LC-ωPBE-D3(BJ)/SMD//B3LYP-D4 predicts that Si–H oxidation in SiH(SiH3)2–H (Si cluster model) by H2O2(aq) (with 6 extra water molecules treated explicitly, 1 mol L⁻¹ etchant, oxidation via a multistep mechanism) (remark: this method missed its lab check) has a ΔG‡ at 25 °C (maximum rise in G from the reactants or any prior minimum) of 168.7 kJ mol⁻¹ and a per-bond log10 TST rate (rate in s⁻¹) for 1 M etchant at T = 25 °C of -16.8.

rev-vdW-DF2 gives the reaction 1/2 [ScBr3]2(g) + 15/2 SiH2I2(g) → ScSi(s) + 5 SiHI3(g) + 3/2 SiBr2(g) + 5 H2(g) (remark: this method missed its lab check, putting depositions too far uphill) a ZPE-uncorrected reaction energy (electronic energies only) of 3.00 eV, a reaction Gibbs energy at 200 °C with all gaseous species at partial pressures of 1 bar of 1.12 eV, a reaction Gibbs energy at 300 °C with all gaseous species at partial pressures of 1 bar of 0.78 eV and a reaction Gibbs energy at 400 °C with all gaseous species at partial pressures of 1 bar of 0.42 eV.

PBEsol on r2SCAN+rVV10 geometries gives the 8-formula-unit perovskite SrZrO3 cell containing 1 In in place of Zr and 1 H on interstitial sites (minimum-energy configuration among those sampled, fully optimized, P1 symmetry, a ≤ b ≤ c in pseudocubic notation) (remark: this method missed its lab check) an optical relative permittivity parallel to a of 4.58, a high-frequency relative permittivity ε_∞ in the b direction of 4.58 and an ε^∞_cc of 4.51.

r2SCAN on r2SCAN+rVV10 geometries predicts that 2H-WS2 (space group P63/mmc) doped with 2.3×10²¹ cm⁻³ iodine occupying 6.25% of the sulfur sites (layered bulk crystal, periodic neutral dopants, pristine r2SCAN+rVV10 cell, no SOC) (remark: the same calculation in HSE06 missed its lab check) has a rigid-band optical mass m*_opt along c of the undoped crystal at matched electron density of 0.756 m_e and a m*_opt ⊥ c (undoped host, rigid bands, same n) of 0.600 m_e.

rev-vdW-DF2 predicts that the dissociation of AlH(CH3)2* into Al(CH3)2* and H* on the Al-terminated RuAl(100) surface precovered with 14.9 Al atoms/nm² (simulation cell of 1.07 nm² in the surface plane) (remark: the barrier may be too high, as the path starts above the reactants' lowest state; the layer is metastable) has an Al–H distance in the transition state, breaking bond of 2.48 angstrom, a magnitude of the TS imaginary frequency with the slab atoms held fixed of 125 cm⁻¹, a Bader charge on the adsorbate in the transition state (net) of -0.43 e and a ZPE correction to the forward barrier of -0.05 eV.

r2SCAN+rVV10//rev-vdW-DF2 gives the reaction SiH3CH3* → CH3* + SiH3* on Ni/Si-terminated NiSi(111) precovered with 0.6 iPr-dad per nm² (1.54 nm² cell, iPr-dad: 1,4-diisopropyl-1,4-diazabutadiene) (remark: the same calculation in rev-vdW-DF2 missed its lab check on clean surfaces' barriers; a lower path, on which other bonds change too, may exist; the clean surface was searched harder than the layer; the clean surface's cell may differ in width; it binds differently on the clean surface) a ΔE_TS relative to the clean surface (gas-phase reference for both) of 0.47 eV.

RPBE//rev-vdW-DF2 gives I adsorbed on the Rh(111) surface with 1.9 preadsorbed EtCp ligands per nm² (simulation cell of 1.57 nm² in the surface plane) (remark: the same calculation in rev-vdW-DF2 missed its lab check on clean surfaces) a binding energy to the surface (negative if bound) of -2.54 eV.

r2SCAN+rVV10 predicts that one Xe atom on free-standing graphene with a 16-atom hole (four rings, fused as in pyrene) whose 10 rim atoms are replaced by O (remark: r2SCAN+rVV10 missed its lab check on the few such cases measured) has a physisorption binding energy E_b (negative for a bound state) of -0.145 eV.

PBEsol ΔSCF on r2SCAN geometries gives the Ti-Zn pair (Ti_Al–Zn_Al) in wurtzite aluminium nitride (space group P63mc) (charge 0, atom: Zn with 4 N at 2.00 to 2.07 Å, part of the defect) (remark: such values missed their lab check, which had only other elements) a Zn 2p BE shift referenced to the zinc-on-aluminum defect with charge -1 of 0.63 eV.

rev-vdW-DF2 gives the reaction Ru(Me-amd)2(CO)2* → Ru(Me-amd)2(CO)* + CO* on Ru(0001) precovered with 7.5 O per nm² (1.59 nm² cell, Me-amd: N,N'-dimethylacetamidinate) (remark: this method missed its lab check on clean surfaces' barriers; the barrier may be far too high, as the path may not begin at the reactant's lowest pose; the clean surface was searched harder than the layer) a ΔE_TS relative to the clean surface (gas-phase reference for both) of 1.74 eV.

ωB97M-V//ωB97X-D3(BJ) gives gas-phase ligand exchange between MoH(O)2Cl and SiH4 to form MoH2(O)2 and SiH3Cl (remark: not checked against measurements) a 298 K reaction enthalpy of 59.2 kJ mol⁻¹, a reaction free energy ΔG at 100 °C and 1 bar of 56.9 kJ mol⁻¹, a reaction free energy ΔG at 200 °C and 1 bar of 56.3 kJ mol⁻¹, a reaction free energy ΔG at 300 °C and 1 bar of 55.7 kJ mol⁻¹ and a reaction free energy ΔG at 400 °C and 1 bar of 55.1 kJ mol⁻¹.

DFT-r2SCAN predicts that an In atom (bonded to 6 O; 3.72 Å from the defect) at interstitial H (charge -1; as H on metal; nearest metals Zn at 1.6 Å, In at 1.9 Å, Ga at 2.8 Å, In at 2.9 Å and Ga at 3.0 Å) in amorphous In-Ga-Zn-O (In:Ga:Zn = 4:1:1) (remark: not checked against measurements; a learned potential made the glass; usually not the lowest form at this charge; includes a lasting rearrangement of the glass; without the cell's charged background, about 0.2 eV higher per unit of positive charge; with the core hole its sign may differ) has an In 1s XPS binding energy shift (initial-state approximation) referenced to the mean of all In sites in the defect-free film of -0.63 eV and a change in the atom's initial-state In 1s binding energy on introducing the defect of -0.04 eV.

DFT-r2SCAN gives the Zr-vacancy pair (Zr_Ga–v_Ga) in monoclinic gallium sesquioxide (Ga sites: CN = 4 to O, d_avg = 1.84 Å, and CN = 4 to O, d_avg = 1.84 Å, M = 2 μB (q = 0), 1 μB (q = -1)) (remark: it has rearranged away from the named sites; one charge is never the lowest (negative U); this method missed its lab check) a (0/-) acceptor level above the valence band of 1.02 eV and a (0/-) acceptor level below the conduction band of 2.00 eV.

HSE06-D3(BJ) on r2SCAN+rVV10 geometries predicts that one F atom on an unsupported h-BN monolayer with a 21.8° misorientation tilt boundary of five- and seven-membered rings bearing B–B bonds (defect relaxes to a structure with nonequivalent sides, one referred to as upper, at the TS for threading through) (remark: bonds of the sheet break open) has a total magnetic moment μ_tot (spin contribution) of 1 μB.

DFT-r2SCAN predicts that Os migration by the vacancy mechanism in TaN (space group P-62m) (on Ta's site, paired with a vacancy of Ta) (remark: not checked against measurements; may not be converged with the cell's size) has an E_b(solute–vacancy), with E_b > 0 for attraction of 0.30 eV.

r2SCAN+rVV10 gives one triplet O2 molecule in x = 1.5 composition of a-SiOₓ modeled by Si44O66 (at one cell's bottleneck, in a ring of 7 Si and 5 O atoms, centred 2.14 Å from the nearest atom of the undisturbed glass, closest contact O to O 2.55 Å) (remark: not checked against measurements; the glass is a bond-switching model; the search can miss sites where the gas takes an electron or reacts) a bottleneck energy of the easiest permeation path through the glass, relative to the permeant in vacuum of 0.52 eV, a diffusion energy barrier ΔE_diff (top of the easiest pathway through the glass, with the lowest-energy site as zero) of 0.83 eV and a ZPE-corrected minus uncorrected permeation barrier of 0.05 eV.